Computed values

crystal  symmetry  theory  remark  highest-frequency Γ mode without LO–TO splitting [cm^-1]
tetragonal In2PAs  P-4m2  PET-OMAD-S (machine-learned potential)  without LO-TO splitting  297
ε-TiH2  -  PBEsol  without LO-TO splitting  1371